First-principles data

gas-phase reaction HfCl4 + SiF(OSiH3)3 → HfCl3F + SiCl(OSiH3)3, second reactant: a molecular model of a fluoride; surface modeled: silica
functional: ωB97M-V//ωB97X-D3(BJ)
remark: not checked against measurements; another of the model's groups binds in the highest saddle, which may lie too low
298 K activation enthalpy for the singlet channel measured from the separated-reactant asymptote: 31.7 kJ/mol

the gas-phase oxygen transfer RhCl(PF3) + N2O → RhOCl(PF3) + N2
functional: ωB97M-V//ωB97X-D3(BJ)
remark: this method missed its lab check on activation energies
activation enthalpy at 298 K relative to the separated reactants on the triplet surface: 75.9 kJ/mol

gas-phase reaction AlMe2(NEtMe) → AlHMe2 + MeN=CHMe
functional: PBE0-D3(BJ)
remark: not checked against measurements; the saddle lies below the separated products
one-step enthalpic barrier at 298 K: 138.2 kJ/mol
one-step activation entropy at 298 K and 1 bar: -14 J/(mol K)

gas-phase reaction SnI4 + NH3 → SnI3(NH2) + HI
functional: ωB97M(2)//ωB97M-V
remark: not checked against measurements; the saddle lies below the separated products; the barrier from the reactants' complex may be much higher
one-step activation enthalpy at 298 K relative to the separated reactants: 85.8 kJ/mol

gas-phase reaction CH3CH(OH)CH2NCH2 → CH3CHCHNCH2 + H2O
functional: optB88-vdW//PBE0-D3(BJ)
remark: the same calculation in ωB97M-V missed its lab check on main-group barriers
enthalpy barrier at 298 K for one step: 221.1 kJ/mol

gas-phase reaction MoO2Br2 + Si(NH2)(OSiH3)3 → MoO2(NHSi(OSiH3)3)Br + HBr, second reactant: a molecular model of an amino group on oxide; surface modeled: silicon oxynitride
functional: ωB97M-V//ωB97X-D3(BJ)
remark: not checked against measurements; another of the model's groups binds in the highest saddle, which may lie too low
298 K activation enthalpy for the singlet channel measured from the separated-reactant asymptote: 36.0 kJ/mol

gas-phase reaction WCl5 + C6H5OH → W(OC6H5)Cl4 + HCl, second reactant: a molecular model of a phenolic hydroxyl; surface modeled: an oxidised carbon mask, or a resist
functional: PBE0-D3(BJ)//ωB97X-D3(BJ)
remark: not checked against measurements; strong spin-orbit coupling is left out
298 K activation enthalpy for the doublet channel measured from the separated-reactant asymptote: 0.8 kJ/mol

the gas-phase reaction GaMe2(NHEt) → GaMe2(NH2) + C2H4
functional: r2SCAN-D4//PBE0-D3(BJ)
remark: not checked against measurements; a lower saddle may have been missed
one-step enthalpic barrier at 298 K: 276.0 kJ/mol